First-principles data

SiOCH, modeled as methylated amorphous SiO2 with 2.8 Si-CH3 and 1.4 OH per nm², reaction OH* + toluidine → C7H8N* + H2O (toluidine = p-toluidine), 1.45 nm² periodic slab, gas held at 10 Pa by transition-state theory on r²SCAN+rVV10 (remark: this method missed its lab check on sticking probabilities; one patch of a glass that a learned potential made; the slab may have a lower form) → activation energy of the reaction from the adsorbed state, from the local Arrhenius slope at 250 °C 1.83 eV, log₁₀ of the Arrhenius prefactor for the surface reaction starting from the adsorbed state, in s⁻¹, at 250 °C 12.0, common logarithm of the forward reaction rate coefficient (per second, from the adsorbed state) at 250 °C -5.6, log10 of the reverse rate constant in s⁻¹ at 250 °C 0.9, log10 of the fraction of impinging molecules that react at 250 °C -15.1